Simulation summary

r²SCAN gives Ga2PN (space group P4/mmm) a unit cell dimension a of 3.357 Å, a c-axis lattice parameter of 4.729 Å, a mass density of 5.748 g cm⁻³, a mean nearest-neighbor separation of 2.364 Å, a shortest P nearest-neighbour distance of 2.364 Å and a maximum first-shell bond length around phosphorus of 2.374 Å.
GGA-PBEsol gives Cd2Al (space group Cmmm) a lowest optical phonon frequency at Γ (imaginary shown as negative) of 53.64 cm⁻¹.
RPA@r²SCAN gives V4Mo3W (space group Fmmm) a ΔH_f of -0.08 eV/atom.
Experimentally, SnO2 (P42/mnm) has a band gap of 3.6 eV (bulk). GGA-PBEsol predicts that tin dioxide (space group P1) has a calculated minimum vertical band gap of 2.362 eV.